Simulation summary

compound; space group; theory; result
Y2RuO6; P21/c; DFT-r2SCAN; "electrons per atom (filled shells, Y 4d) 1.1; band centre from the valence band top (filled shells, Y 4d) -3.17 eV; electrons per atom (filled shells, Ru 4d) 5.4; band centre from the valence band top (filled shells, Ru 4d) -4.82 eV; electrons per atom (filled shells, O 2p) 4.8; band centre from the valence band top (filled shells, O 2p) -2.56 eV"
tetragonal GaCu5P; P4/mmm; DFT-r2SCAN; "electrons per atom (filled shells, P 3p) 4.3; band centre from the Fermi level (filled shells, P 3p) -4.92 eV"
orthorhombic Cu2C3N3H3I2; Cmc21; DFT-r2SCAN; "electrons per atom (filled shells, Cu 3d) 9.8; band centre from the valence band top (filled shells, Cu 3d) -1.29 eV; electrons per atom (filled shells, C 2p) 2.2; band centre from the valence band top (filled shells, C 2p) -7.72 eV; electrons per atom (filled shells, N 2p) 3.3; band centre from the valence band top (filled shells, N 2p) -6.12 eV"
monoclinic C17H19NO2; P21; r²SCAN+rVV10; "electrons per atom (filled shells, C 2p) 2.8; band centre from the valence band top (filled shells, C 2p) -4.94 eV; electrons per atom (filled shells, H 1s) 0.7; band centre from the valence band top (filled shells, H 1s) -5.66 eV; electrons per atom (filled shells, O 2p) 4.4; band centre from the valence band top (filled shells, O 2p) -4.41 eV"
Ti5Sn2As2; Cmce; DFT-r2SCAN; "electrons per atom (filled shells, Ti 3d) 3.0; band centre from the Fermi level (filled shells, Ti 3d) -1.79 eV; electrons per atom (filled shells, Sn 5s) 1.4; band centre from the Fermi level (filled shells, Sn 5s) -7.83 eV; electrons per atom (filled shells, Sn 5p) 3.1; band centre from the Fermi level (filled shells, Sn 5p) -2.66 eV"
cubic Ni2LuO4; Fd-3m; r²SCAN+U; "electrons per atom (filled shells, O 2p) 5.0; band centre from the Fermi level (filled shells, O 2p) -3.28 eV"
rhombohedral SnMgLi2Br6; R3; r²SCAN+rVV10; "electrons per atom (filled shells, Sn 5s) 2.0; band centre from the valence band top (filled shells, Sn 5s) -4.76 eV; electrons per atom (filled shells, Sn 5p) 1.4; electrons per atom (filled shells, Br 4p) 5.6; band centre from the valence band top (filled shells, Br 4p) -2.23 eV"
tetragonal GaZnMg2Ba; I4mm; DFT-r2SCAN; "electrons per atom (filled shells, Ba 5p) 6.0; band centre from the Fermi level (filled shells, Ba 5p) -13.59 eV; electrons per atom (filled shells, Zn 3d) 10; band centre from the Fermi level (filled shells, Zn 3d) -7.21 eV; electrons per atom (filled shells, Ga 4s) 1.7; band centre from the Fermi level (filled shells, Ga 4s) -5.85 eV"
monoclinic Ga8Ag2Ir; C2/m; DFT-r2SCAN; "electrons per atom (filled shells, Ir 5d) 8.1; band centre from the Fermi level (filled shells, Ir 5d) -3.41 eV; electrons per atom (filled shells, Ag 4d) 9.7; band centre from the Fermi level (filled shells, Ag 4d) -5.54 eV; electrons per atom (filled shells, Ga 4s) 1.1; band centre from the Fermi level (filled shells, Ga 4s) -6.45 eV"
tetragonal NiTiGe2; P4/nmm; DFT-r2SCAN; "electrons per atom (filled shells, Ti 3d) 3.0; band centre from the Fermi level (filled shells, Ti 3d) -1.96 eV; electrons per atom (filled shells, Ni 3d) 8.8; band centre from the Fermi level (filled shells, Ni 3d) -2.41 eV; electrons per atom (filled shells, Ge 4s) 1.4; band centre from the Fermi level (filled shells, Ge 4s) -9.01 eV"
hexagonal Al12Ag7Sr2; P-6; DFT-r2SCAN; "electrons per atom (filled shells, Ag 4d) 9.7; band centre from the Fermi level (filled shells, Ag 4d) -6.14 eV; electrons per atom (filled shells, Al 3p) 2.4; band centre from the Fermi level (filled shells, Al 3p) -3.56 eV"
monoclinic AuPtSb4; P21/c; DFT-r2SCAN; "electrons per atom (filled shells, Pt 5d) 9.0; band centre from the Fermi level (filled shells, Pt 5d) -4.19 eV; electrons per atom (filled shells, Au 5d) 9.5; band centre from the Fermi level (filled shells, Au 5d) -5.60 eV; electrons per atom (filled shells, Sb 5s) 1.8; band centre from the Fermi level (filled shells, Sb 5s) -9.59 eV"